| Compound | System | Functional | Remark | Result |
|---|---|---|---|---|
| amorphous indium zinc oxide with an atomic In:Zn ratio of 1:1 | In atom (with a share of the trapped electrons; neighbours O at 2.10, 2.13, 2.19 and 2.21 Å; nearest metal Zn at 2.91 Å; 2.13 Å from the defect) at an O vacancy holding one H (charge -1; as H on metal; the missing O was bonded to 4 In; nearest metals In at 1.9 Å, In at 2.1 Å, In at 2.3 Å, In at 2.6 Å and Zn at 3.1 Å) | LAK ΔSCF on r²SCAN geometries | not checked against measurements; a learned potential made the glass; it may ionize in a larger cell; metals trap two of the electrons, and in HSE06 such forms are almost never as stable as charge +1; without the cell's charged background, about 0.2 eV higher per unit of positive charge | ΔEB(In 3d) with respect to the pristine-film In average -0.14 eV |
| In-Ga-Zn oxide (amorphous, 5:1:6 metal atomic ratio) | O atom (bonded to 2 In and 1 Zn at 1.98 to 2.08 Å), defect-free, quenched sample 3 | HSE06 on r²SCAN geometries | such values missed their lab check; a learned potential made the glass | oxygen-17 quadrupolar coupling C_Q 5.34 MHz |
| amorphous InGaZnO₄ with a surface OH density of 6.9 nm⁻² | F atom (no bond to the surface; accepting an H bond from O) of reacted NF3 (split into FNO (with O from the slab, with no bond to the surface), F (on Ga and Zn) and F (on Ga)), coverage 0.86 per nm² | PBEsol ΔSCF on r²SCAN+rVV10 geometries | its lab check passed, but had no case like this; one small patch, and a learned potential made the glass; the surface is metastable, as it has a lower form; other products may be lower; less sure, as electrons probably drifted into a level that the hole pulls down | F 1s core-electron binding energy (CEBE) from the adsorbate-free substrate's vacuum level on a scale anchored to one measured line 689.25 eV |
| gas-phase reaction Sn(tBu)(NMe2)3 → Sn(NMe2)3 + tBu | - | ωB97M(2)//PBE0-D3(BJ) | - | bond dissociation energy at 298 K (as an enthalpy) 229.3 kJ/mol |
| gas-phase ligand exchange Cu(dmap)2 + SiH2Cl2 → Cu(dmap)Cl + SiH2ClOCH(CH2N(CH3)2)(CH3) | dmap: 1-dimethylamino-2-propoxide | transition-state theory with Eckart tunneling on ωB97M-V//ωB97X-D3(BJ) | not checked against measurements; overstated, as the saddle lies below the reactants | log₁₀[k∞(100 °C)/(cm³ molec⁻¹ s⁻¹)] -10.0; log₁₀[k∞(200 °C)/(cm³ molec⁻¹ s⁻¹)] -11.1; log₁₀[k∞(300 °C)/(cm³ molec⁻¹ s⁻¹)] -12.0; log₁₀[k∞(400 °C)/(cm³ molec⁻¹ s⁻¹)] -12.6 |
| gaseous Ni(CO)(CNMe) | name: carbonyl(methyl isocyanide)nickel | r²SCAN-D4//ωB97X-D3(BJ) | not checked against measurements | EA_ad 0.66 eV; negative-ion vertical detachment energy 1.14 eV |
| slab model of the orthorhombic Pca21 HfO₂ (011) surface (free-standing, 8 cation layers) | polar axis c, with 2 × (F⁻ added on the positive face and O replaced by F on the negative face) per 37 Å² cell | PBEsol on r²SCAN+rVV10 geometries | not checked against measurements | ΔE_bulk of the parent phase relative to the m-phase (P21/c) 60.0 meV per cation |
| Si(110) with a single hydrogen atom chemisorbed on each first-layer silicon atom | etch step (*Si)(*SiH)2SiH + CF2(g) → (*Si)(*SiH)SiH-CF2-*SiH (CF2 inserting into the Si-Si chain bond), 1.25 nm² cell | HSE06-D3(BJ)//r²SCAN+rVV10 | not checked against measurements | reactant adsorption energy (negative if bound) -0.13 eV; E(product) − E(separated reactants) -1.50 eV |